The 12 O atoms (those within 4 Å of the defect) at an O vacancy (charge +2; the missing O was bonded to 1 In and 2 Ga; nearest metals In at 2.3 Å, Ga at 2.3 Å, Ga at 2.4 Å, In at 2.9 Å and In at 3.4 Å) in amorphous In-Ga-Zn oxide (In:Ga:Zn = 3:2:1) was studied in r²SCAN (remark: not checked against measurements; a learned potential made the glass; includes a lasting rearrangement of the glass; without the cell's charged background, about 0.2 eV higher per unit of positive charge), where its average initial-state O 1s core-level binding energy shift relative to the same atoms in the defect-free structure equals 0.27 eV.

The 96 O atoms in Ga-Zn-O in the amorphous phase (Ga:Zn at. ratio 2:1) (undefected host, quenched structure no. 7) was studied in r²SCAN (remark: not checked against measurements; a learned potential made the glass), where its initial-state ΔBE(O 1s), avg. of the 3 atoms bonded to 2 Ga vs. avg. of all O equals -0.43 eV, its average initial-state O 1s binding energy shift of the 43 atoms bonded to 2 Ga and 1 Zn, relative to the average over all O atoms equals -0.06 eV, its average initial-state O 1s binding energy shift of the 6 atoms bonded to 2 Ga and 2 Zn, relative to the average over all O atoms equals 0.38 eV, its initial-state ΔBE(O 1s), avg. of the 25 atoms bonded to 3 Ga vs. avg. of all O equals 0.36 eV, its average initial-state O 1s binding energy shift of the 13 atoms bonded to 1 Ga and 2 Zn, relative to the average over all O atoms equals -0.60 eV and its average initial-state O 1s binding energy shift of the 3 atoms bonded to 1 Ga and 3 Zn, relative to the average over all O atoms equals -0.14 eV.

Within r²SCAN, the 12 non-hydroxyl O atoms (those within 4 Å of the defect) at interstitial H (charge +1; as a hydroxyl; nearest metals Ga at 2.5 Å, In at 2.5 Å, Ga at 2.8 Å, Zn at 2.9 Å and In at 2.9 Å) in a-In–Ga–Zn–O with cation ratio In:Ga:Zn = 2:1:3 (remark: not checked against measurements; a learned potential made the glass; without the cell's charged background, about 0.2 eV higher per unit of positive charge) is found to have an average initial-state O 1s core-level binding energy shift relative to the same atoms in the defect-free structure of 0.16 eV.

The 13 O atoms (those within 4 Å of the defect) at an O vacancy (charge 0; the missing O was bonded to 2 In and 1 Zn; nearest metals Zn at 1.6 Å, In at 1.7 Å, In at 1.8 Å, In at 3.3 Å and Zn at 3.6 Å) in In-Zn-O in the amorphous phase (In:Zn at. ratio 1:2) was studied in r²SCAN (remark: not checked against measurements; a learned potential made the glass), where its average initial-state O 1s core-level binding energy shift relative to the same atoms in the defect-free structure equals 0.06 eV.

The 10 non-hydroxyl O atoms (those within 4 Å of the defect) at interstitial H (charge +1; as a hydroxyl; nearest metals In at 2.5 Å, In at 2.6 Å, In at 2.6 Å, In at 2.7 Å and Ga at 2.8 Å) in a-In–Ga–Zn–O with cation ratio In:Ga:Zn = 4:1:1 was studied in r²SCAN (remark: not checked against measurements; a learned potential made the glass; without the cell's charged background, about 0.2 eV higher per unit of positive charge), where its average initial-state O 1s core-level binding energy shift relative to the same atoms in the defect-free structure equals 0.06 eV.

The 13 non-hydroxyl O atoms (those within 4 Å of the defect) at interstitial H (charge -1; as a hydroxyl; nearest metals Zn at 2.5 Å, Zn at 2.6 Å, Ga at 2.7 Å, In at 2.9 Å and Zn at 3.0 Å) in a-In–Ga–Zn–O with cation ratio In:Ga:Zn = 1:1:2 was studied in r²SCAN (remark: not checked against measurements; a learned potential made the glass; metals trap two of the electrons, and in HSE06 such forms are almost never as stable as charge +1; includes a lasting rearrangement of the glass; without the cell's charged background, about 0.2 eV higher per unit of positive charge), where its average initial-state O 1s core-level binding energy shift relative to the same atoms in the defect-free structure equals 0.08 eV.

Within r²SCAN, the 13 non-hydroxyl O atoms (those within 4 Å of the defect) at interstitial H (charge -1; as a hydroxyl; nearest metals Zn at 2.3 Å, In at 2.4 Å, In at 2.5 Å, In at 3.0 Å and In at 3.2 Å) in a-In–Ga–Zn–O with cation ratio In:Ga:Zn = 3:1:1 (remark: not checked against measurements; a learned potential made the glass; it may ionize in a larger cell; metals trap two of the electrons, and in HSE06 such forms are almost never as stable as charge +1; without the cell's charged background, about 0.2 eV higher per unit of positive charge) is found to have an average initial-state O 1s core-level binding energy shift relative to the same atoms in the defect-free structure of -0.09 eV.